Simulation summary

Compound; System; Functional; Remark; Result
decomposition of surface-bound CH2C(O)CHC(CH)O to surface-bound CHC(O)CHC(CH)O and hydrogen adatom on Ir(100); -; harmonic transition-state theory on r2SCAN+rVV10//rev-vdW-DF2; the same calculation in rev-vdW-DF2 missed its lab check on barriers; "lg(k_fwd/s⁻¹) at 200 °C 8.1; lg(k_fwd/s⁻¹) at 300 °C 9.0; lg(k_fwd/s⁻¹) at 400 °C 9.6; log10 of the reverse rate coefficient in s⁻¹ per surface site at 300 °C, for unit coverages of the reacting species 6.4"
dissociation step *CHCHCCH(O)CH2CHCC → *CHCHCCHO + *CH2CHCC on the (100) facet of Rh; -; harmonic transition-state theory on RPBE//rev-vdW-DF2; -; "lg(k_fwd/s⁻¹) at 200 °C 8.5; lg(k_fwd/s⁻¹) at 300 °C 9.5; lg(k_fwd/s⁻¹) at 400 °C 10.3; log10 of the reverse rate coefficient in s⁻¹ per surface site at 300 °C, for unit coverages of the reacting species 0.5"
elementary step MoO2Cl2* + Al* ⟶ MoO2Cl* + AlCl* on Al-precovered Mo(321) at 5.4 Al per nm²; 1.11 nm² cell; harmonic transition-state theory on rev-vdW-DF2; "this method missed its lab check on clean surfaces' barriers; it may split as it lands; may be too fast, as any rise to the separated fragments isn't counted"; "log10 of the site-normalized forward rate constant in s⁻¹ at unit coverages, 200 °C 8.4; log10 of the site-normalized forward rate constant in s⁻¹ at unit coverages, 300 °C 9.2; log10 of the site-normalized forward rate constant in s⁻¹ at unit coverages, 400 °C 9.7"
reaction Ru(C2H5)Cp(CO)2* → Ru(C2H5)Cp(CO)* + CO* on Ru(0001) precovered with 5.0 O per nm²; 1.59 nm² cell; harmonic transition-state theory on rev-vdW-DF2; "this method missed its lab check on clean surfaces' barriers; may be too fast, as any rise to the separated fragments isn't counted"; "lg(k_fwd/s⁻¹) at 200 °C 12.1; lg(k_fwd/s⁻¹) at 300 °C 12.3; lg(k_fwd/s⁻¹) at 400 °C 12.4; log10 γ (reaction probability per gas-phase collision with the surface, no blocking by the layer, 300 °C) 0.0"